Calculated properties

Calculations on the initial uptake of MoCl5 after the inhibitor butylphosphonic acid (100 Pa; a full layer wherever it stays) on clean Mo(110) compared with amorphous Ta₂O₅ with an OH density of 4.7 nm⁻² (precursor gas at 10 Pa) with transition-state theory on optB88-vdW//r2SCAN+rVV10 (no better than guessing on published processes) (remark: r2SCAN+rVV10 missed its lab check on sticking probabilities; first steps on ideal surfaces, not a film's selectivity; one patch of a glass that a learned potential made; the limits are for a further step that takes 1 s or no time; the slab has a lower form; this approach missed its lab check on selectivity; uptake on Ta2O5 may be too high) yield a lower limit of log10 of the uptake rate on Mo(110) over that on Ta2O5 (250 °C) of -18.8 and a upper limit of log10 of the uptake rate on Mo(110) over that on Ta2O5 (250 °C) of 20.0.